crystal	system	method	remark	change in adsorption energy from the clean surface (positive if weaker) [eV]
adsorbed SiH$_4$ on Mo(110) with preadsorbed O at 10.7 atoms/nm²	supercell area of 1.12 nm²	r2SCAN+rVV10//rev-vdW-DF2	the same calculation in rev-vdW-DF2 missed its lab check on clean surfaces; an adsorbed state may be short-lived; it may split as it lands; the layer has a lower arrangement that the search missed; it binds differently on the clean surface	1.99
Rh(CH$_2$CHCH$_2$)$_2$ on the (111) surface of rhodium precovered with 5.7 CO species per nm²	supercell area of 1.57 nm²	r2SCAN+rVV10//rev-vdW-DF2	the same calculation in rev-vdW-DF2 missed its lab check on clean surfaces; the slab's lower magnetic state isn't used; the clean surface's cell may differ in width	-0.22